Computed values

Compound & Space group & Case & Method & Remark & Result \\
\hline
AgScP$_{2}$O$_{7}$ & C2 & As$_{\mathrm{P}}$ defect, substitution level 1/6 & HSE06 hybrid DFT & doubtful: it includes the strain energy of another functional's geometry & energy of substitution 3.93 eV \\
HgBa$_{2}$AsSb & P$\bar{1}$ & neutral Vac$_{\mathrm{Ba}}$ defect (8-fold site), pure-element reservoirs, 30-atom supercell & HSE06 hybrid DFT & doubtful: it includes the strain energy of another functional's geometry & formation energy E$_{f}$ 4.72 eV \\
PdScMg$_{2}$ & F$\bar{4}$3m & - & DFT (PBEsol) & - & minimum optical phonon frequency ω$_{min}$ at the Γ point (imaginary modes negative) 104.0 1/cm \\
Hf6C3N2O & C2/m & (100) surface, 20.5 Å film & SevenNet-0 (machine-learned potential) & - & surface formation energy 1.58 J m⁻² \\
GaZr$_{2}$N & P6$_{3}$/mmc & Hf$_{\mathrm{Zr}}$ defect, substitution level 1/16 & r2SCAN meta-GGA & - & density of states N(E) averaged over approximately E$_{F}$ ± 0.4 eV 0.344 states/eV per atom \\
NiPtSr$_{2}$O$_{6}$ & R$\bar{3}$ & - & DFT-LDA & - & theoretical occupied-unoccupied gap 0.032 eV \\
disodium cyanamide & C2/m & (100) surface plane, 9.5 Å slab & SOGGA & - & CBM depth below vacuum 1.70 eV \\
CaSi2O5 & P-1 & Sb substituting for Si (site 5 of 5), 1 in 8 & r2SCAN meta-GGA & - & energy of substitution 7.26 eV \\
WTiP$_{2}$ & P$\bar{3}$m1 & (10$\bar{1}$0) surface plane, 11.0 Å slab & optB86b-vdW & - & electron work function 4.80 eV \\
Ag$_{2}$Mg$_{4}$Sr & P4$_{2}$/mnm & (001) surface plane, 4.6 Å slab & HSE12s & doubtful & electron work function 3.39 eV \\
Mg2ZnWO6 & R3 & - & r2SCAN meta-GGA & - & theoretical largest eigenvalue gap in the neighborhood of the Fermi level 3.389 eV; theoretical occupied-unoccupied gap 3.389 eV \\
ordered Cs$_{0.75}$Rb$_{0.25}$Br & I4/mmm & Ba$_{\mathrm{Rb}}$ defect, substitution level 1/5 & MACE-MPA-0 (machine-learned potential) & - & energy of substitution -0.32 eV \\
In$_{2}$Y$_{3}$Sr & Pmc2$_{1}$ & (110) surface plane, 4.7 Å slab & optPBE-vdW & - & density of states N(E) averaged over approximately E$_{F}$ ± 0.2 eV 1.262 states/eV per atom \\
Pt$_{3}$Mo & I4/mmm & (100) surface plane, 3.9 Å slab & HSE06 hybrid DFT & doubtful: it includes the strain energy of another functional's geometry & surface formation energy 2.32 J m⁻² \\
SnZn$_{2}$SiP$_{4}$ & I$\bar{4}$ & In$_{\mathrm{Si}}$ defect, substitution level 1/5 & DFT (PBEsol) & - & energy of substitution 1.05 eV \\
Cu$_{2}$AgAu$_{3}$ & P4/mmm & (110) surface plane, 8.0 Å slab & DFT (PBEsol) & - & theoretical band-gap energy 0.00 eV \\